Calculated properties

compound & symmetry & case & functional & work function Φ [eV] \\
\hline
ScNi3 & R-3m & (01-15) surface & DFT (r2SCAN) & 4.03 \\